Compound, Symmetry, System, Theory, Remark, Result
Zn₂GaCr₃Te₈, "R3̄m, No. 166", "(011̄2) face, outermost layer a half-occupied layer of Cr₂Te₄, subsurface Zn", r²SCAN+rVV10, -, surface energy σ 0.6 J/m²
T2-MgAl₂C₂, "P3̄m1, No. 164", Al interstitial (Alᵢ), r²SCAN with HSE06 band edges, further charges may be stable, "ZPL (h⁺ capture at q = +2) 1.28 eV; Franck-Condon shift dFC for capture of a hole by a center of charge +2 0.72 eV; average vibrational quantum for hole capture by a center of charge +2 49 meV; classical barrier ΔEb for non-radiative hole capture in the +2 charge state 0.11 eV; photoluminescence peak energy for radiative recombination of a valence-band hole with the defect in charge state +2 0.56 eV; PL FWHM (300 K, hole capture, initial charge +2) 0.52 eV"
Sr2ScF7, P21/c, "neutral Sc vacancy, Sc-rich", DFT (r2SCAN), -, ΔEf 19.1 eV
zircon-type HfSiO₄, -, P–vacancy complex (PSi–VHf), hybrid DFT (HSE06), P_Si–v_Hf can rearrange into a lower defect; v_Hf(-4) may not be converged, pairing energy for P_Si¹⁺ + V_Hf⁴⁻ -> (P_Si–V_Hf)³⁻ (energy released on pairing) 1.72 eV
CH10AlFN2O6P2, Cmcm, "F vacancy, in equilibrium with the phases into which the crystal would decompose", r²SCAN+rVV10 with HSE06 band edges, further charges may be stable, "defect formation energy ΔHD,q (q = +1, EF = EV) -1.79 eV; defect formation energy ΔHD,q (q = 0, EF = EV) 3.53 eV; defect formation energy ΔHD,q (q = -1, EF = EV) 9.49 eV"
Ca₅Ga₆O₁₄, "Cmc2₁, No. 36", "(010) face, outermost layer 2 O (out of CaO₂), subsurface O, a half-occupied layer of Ga, Ca (out of CaO₂) and 2 O, from the bulk band edges", hybrid DFT (HSE06), -, ionization energy 7.3 eV
AgCd2GaSe2S2, Cm, "(31-3) surface, ending in GaS over AgCdSe and, on the other side, ending in CdSeS over AgCdSe", r²SCAN+rVV10, -, "averaged surface energy E_surf 0.42 J/m²; average of the principal surface stresses (mean of both faces, tension positive) 0.3 N/m"
Dy2O3, Ia-3, interstitial Al, r²SCAN with HSE06 band edges, further charges may be stable, number of singly occupied orbitals in the +3 charge state 0.00; number of singly occupied orbitals in the +2 charge state 1
rutile SnO₂, "P4₂/mnm, No. 136", N–N complex (NO–NO), PBE0, -, pairing energy for N_O⁰ + N_O³⁺ -> (N_O–N_O)³⁺ (energy released on pairing) 3.44 eV; pairing energy for N_O⁰ + N_O²⁺ -> (N_O–N_O)²⁺ (energy released on pairing) 2.57 eV; pairing energy for N_O⁰ + N_O⁰ -> (N_O–N_O)⁰ (energy released on pairing) -0.01 eV; pairing energy for N_O¹⁻ + N_O⁰ -> (N_O–N_O)¹⁻ (energy released on pairing) 0.07 eV; pairing energy for N_O¹⁻ + N_O¹⁻ -> (N_O–N_O)²⁻ (energy released on pairing) -0.25 eV
Ba₃Ga₂Al₃, "P6₃/mmc, No. 194", "(0001) face, outermost layer a half-occupied layer of Ba, subsurface Ga", DFT (r2SCAN), -, surface energy σ 0.4 J/m²
CsCdAsSe₃, "P2₁/c, No. 14", As vacancy (VAs), hybrid DFT (HSE06), -, E(1+/1−) - E_VBM 1.21 eV; E_CBM - E(1+/1−) 1.62 eV; E(1−/3−) - E_VBM 2.42 eV; E_CBM - E(1−/3−) 0.41 eV
Tb2CoGa8, P4/mmm, "(113) surface, ending in 2 Ga over TbGa", DFT (r2SCAN), -, work function φ 4.1 eV
Bi₆Cr₂O₁₅, "Ccc2, No. 37", "(100) face, outermost layer a half-occupied layer of O, subsurface O, from the bulk band edges", DFT (r2SCAN), -, CBM depth below vacuum 4.4 eV
AgGaSiSe₄, "I4̄, No. 82", Si antisite on the Ga site (SiGa), hybrid DFT (HSE06), -, E(1+/1−) - E_VBM 2.08 eV; E_CBM - E(1+/1−) 0.56 eV
La₂TiO₅, "Pnma, No. 62", "(210) face, outermost layer O, subsurface 2 O, from the bulk band edges", hybrid DFT (HSE06), -, ionization energy 6.7 eV
InGaZnO₄, "P2/m, No. 10", "Al–vacancy complex (AlGa–VO), an ordered alloy", PBE0, -, pairing energy for Al_Ga⁰ + V_O²⁺ -> (Al_Ga–V_O)²⁺ (energy released on pairing) 0.09 eV; pairing energy for Al_Ga⁰ + V_O⁰ -> (Al_Ga–V_O)⁰ (energy released on pairing) 0.06 eV